Calculations on the band of the antisymmetric Ge-H stretch of GeH2 bonded to two Ge (one mode per cell) at the reacting site after the step Ge2H6(g) → Ge2H5* + H* (at the two atoms of one dimer (bare Ge and bare Ge)) on otherwise H-covered Si(001)-2×1 (2.4 nm² cell) with r²SCAN+rVV10 (remark: the product may have lower forms) yield a d_avg of the bonds involved in the stretching mode of 1.532 Å and a bond-projected interatomic force constant in Cartesian coordinates of 15.6 eV/Å².
Calculations on the band of the Si-O stretch of OH bonded to Si (mixed with the motion of the slab's own bonds; the higher in wavenumber of 2 such; 2 modes per cell) at the reacting site after the step O-H* + SiMe2(NMe2)2 → O-SiMe(NMe2)2* + CH4 on hydroxylated (101) face of α-cristobalite SiO2 with 4.9 OH nm⁻² present as single silanols (1.6 nm² cell) with r²SCAN+rVV10 (remark: the product may have lower forms) yield a d_avg of the bonds involved in the stretching mode of 1.620 Å, a bond-projected interatomic force constant in Cartesian coordinates of 27.0 eV/Å² and a fraction of the band's vibrational character from the assigned motion of 69 %.
With DFT (PBEsol), we obtain for the band of the antisymmetric Si-N stretch of N bonded to Hf and three Si (mixed with the skeletal bend at Si bonded to four N; the higher in wavenumber of 2 such; 4 modes per cell) at the reacting site after the step N-Hf(NH2)(NMe2)2* + NH3 → N-Hf(NH2)2(NMe2)* + HNMe2 (earlier: Hf(NMe2)4 binds at N-H and loses NMe2 as HNMe2, then NH3 replaces the grafted group's NMe2 with NH2, releasing HNMe2) on β-Si3N4(0001) with 6.0 NH2 and 6.0 NH per nm² (1.5 nm² cell) (remark: another conformer than in r2SCAN+rVV10; the product may have lower forms) a d_avg of the bonds involved in the stretching mode of 1.734 Å.
Calculations on the band of the C-H stretch of CH bonded to two C and three Mo (mixed with the C-H stretch of CH bonded to two C, Mo and Pt; the higher in wavenumber of 2 such; one mode per cell) at the reacting site after the step Pt(MeCp)Me3 → Pt(MeCp)Me2* + Me* on bare Mo(110) (1.1 nm² cell) with r²SCAN+rVV10 (remark: other bonds also changed, which the equation doesn't show; the product may have lower forms) yield a d_avg of the bonds involved in the stretching mode of 1.096 Å, a bond-projected interatomic force constant in Cartesian coordinates of 29.5 eV/Å² and a fraction of the band's vibrational character from the assigned motion of 77 %.
With rev-vdW-DF2, we obtain for the band of the symmetric Zn-O stretch of O bonded to Al and three Zn (mixed with the motion of the slab's own bonds; one mode per cell) at the reacting site before the step AlMe2* → AlMe* + Me* (earlier: AlMe3 monomer dissociates at its bond to Me) on pristine amorphous InGaZnO4 (1.2 nm² cell) (remark: one small patch, and a learned potential made the glass) a d_avg of the bonds involved in the stretching mode of 1.993 Å.
With rev-vdW-DF2, we obtain for the band of the antisymmetric C-H stretch of CH3 bonded to Si (6 modes per cell) at the reacting site before the step O-SiMe3* + AlMe3 → O-AlMe2* + SiMe4 (earlier: SiMe3(NMe2) binds at O-H and loses NMe2 as HNMe2) on hydroxylated α-Al2O3(0001), with 15.3 bridging OH per nm² (1.4 nm² cell) a d_avg of the bonds involved in the stretching mode of 1.104 Å.
With rev-vdW-DF2, we obtain for the band of the N-H stretch of NH bonded to Al and Hf (one mode per cell) at the reacting site after the step N-H* + N-Hf(NH2)3* → (N)2Hf(NH2)2* + NH3 (earlier: HfCl4 binds at N-H and loses Cl as HCl, then NH3 replaces the grafted group's Cl with NH2, releasing HCl (three times)) on AlN(10-10), with one NH2 on each top Al and one H on each top N (0.9 nm² cell) (remark: the product may have lower forms) a d_avg of the bonds involved in the stretching mode of 1.022 Å.